G₀W₀@r2SCAN gives Ba2InNbO6 in Fm-3m an electron complexity factor (G0W0) of 4.7, a G0W0 electron effective mass along the lightest direction of 2.40 m₀, a maximum eigenvalue of the G0W0 electron effective mass tensor of 2.40 m₀, an assured electron complexity factor (G0W0) of 4.7 and an assured G0W0 electron DOS effective mass of 5.93 m₀.
G₀W₀@r2SCAN gives BaSrZr2O6 in Cmmm an electron complexity factor (G0W0) of 1.4, a G0W0 electron effective mass along the lightest direction of 0.37 m₀, a maximum eigenvalue of the G0W0 electron effective mass tensor of 1.75 m₀, an assured electron complexity factor (G0W0) of 1.4 and an assured G0W0 electron DOS effective mass of 0.67 m₀.